DFT results

* short-circuited Ru(0001)/Hf0.5Zr0.5O2(111)/Ru(0001) capacitor with a polar Pca2_1 film, 6 cation planes thick, ordered alloy, at +1% biaxial strain, hcp Ru strained to fit the film, abrupt single-domain model, polarization counted from cubic fluorite, at the interface that the polarization points toward: r2SCAN+rVV10 (remark: not checked against measurements) areal density of contacts from the film's Hf to the electrode's Ru 13.0 per nm², shortest length of contacts from the film's Hf to the electrode's Ru 3.01 Å, mean length of contacts from the film's Hf to the electrode's Ru 3.29 Å